Simulation summary

Formula; Space group; System; Method; Remark; Result
w-aluminium nitride; -; complex formed by a vacant nitrogen site and a carbon-for-nitrogen substitution, lowest formation energy configuration for each q; hybrid DFT (HSE06); not checked against measurements; "lowest principal value of the elastic dipole (positive if it expands the crystal) (charge 0) 1.5 eV; middle principal value of the elastic dipole (positive if it expands the crystal) (charge 0) 4.2 eV; highest principal value of the elastic dipole (positive if it expands the crystal) (charge 0) 5.8 eV"
alpha-aluminium oxide; -; interstitial nitrogen, minimum-energy geometry along the jump path; hybrid DFT (HSE06); not checked against measurements; "lowest principal value of the elastic dipole (positive if it expands the crystal) (charge -3, Fermi level at the valence band top) 4.1 eV; middle principal value of the elastic dipole (positive if it expands the crystal) (charge -3, Fermi level at the valence band top) 34.5 eV; highest principal value of the elastic dipole (positive if it expands the crystal) (charge -3, Fermi level at the valence band top) 39.9 eV"
wurtzite gallium mononitride; -; interstitial iron, lowest formation energy configuration for each q; hybrid DFT (HSE06); not checked against measurements; "lowest principal value of the elastic dipole (positive if it expands the crystal) (charge +3, Fermi level at the valence band top) 13.2 eV; middle principal value of the elastic dipole (positive if it expands the crystal) (charge +3, Fermi level at the valence band top) 21.5 eV; highest principal value of the elastic dipole (positive if it expands the crystal) (charge +3, Fermi level at the valence band top) 21.5 eV"
monoclinic indium gallium zinc oxide; #10; complex formed by a vacant indium site and a lithium-for-zinc substitution, no cation disorder, lowest-energy defect geometry at each charge; DFT (r2SCAN); "the pair may not be bound; the supercell may bias an open shell's anisotropy; not checked against measurements"; "lowest principal value of the elastic dipole (positive if it expands the crystal) (charge -3, Fermi level at the valence band top) -6.7 eV; middle principal value of the elastic dipole (positive if it expands the crystal) (charge -3, Fermi level at the valence band top) -0.9 eV; highest principal value of the elastic dipole (positive if it expands the crystal) (charge -3, Fermi level at the valence band top) 0.9 eV"
beta-trisilicon tetranitride; #176; complex formed by interstitial hydrogen and a carbon-for-nitrogen substitution, lowest formation energy configuration for each q; DFT (r2SCAN); "the pair may not be bound; not checked against measurements"; "lowest principal value of the elastic dipole (positive if it expands the crystal) (charge -2, Fermi level at the valence band top) 7.4 eV; middle principal value of the elastic dipole (positive if it expands the crystal) (charge -2, Fermi level at the valence band top) 11.0 eV; highest principal value of the elastic dipole (positive if it expands the crystal) (charge -2, Fermi level at the valence band top) 20.0 eV"
cubic boron nitride; -; interstitial zinc, minimum-energy geometry along the jump path; hybrid DFT (HSE06); "a rival form or path lies close; not checked against measurements"; "lowest principal value of the elastic dipole (positive if it expands the crystal) (charge +2, Fermi level at the valence band top) 30.7 eV; middle principal value of the elastic dipole (positive if it expands the crystal) (charge +2, Fermi level at the valence band top) 42.8 eV; highest principal value of the elastic dipole (positive if it expands the crystal) (charge +2, Fermi level at the valence band top) 44.7 eV"
θ-copper dialuminide; #140; iron-for-aluminum substitution; RPBE; not checked against measurements; "lowest principal value of the elastic dipole (positive if it expands the crystal) -5.1 eV; middle principal value of the elastic dipole (positive if it expands the crystal) -2.7 eV; highest principal value of the elastic dipole (positive if it expands the crystal) -1.5 eV"
monoclinic zirconium oxide; #14; platinum-for-zirconium substitution, lowest formation energy configuration for each q; hybrid DFT (HSE06); "the supercell may bias an open shell's anisotropy; not checked against measurements"; "lowest principal value of the elastic dipole (positive if it expands the crystal) (charge +1, Fermi level at the valence band top) -9.9 eV; middle principal value of the elastic dipole (positive if it expands the crystal) (charge +1, Fermi level at the valence band top) -0.8 eV; highest principal value of the elastic dipole (positive if it expands the crystal) (charge +1, Fermi level at the valence band top) 9.0 eV"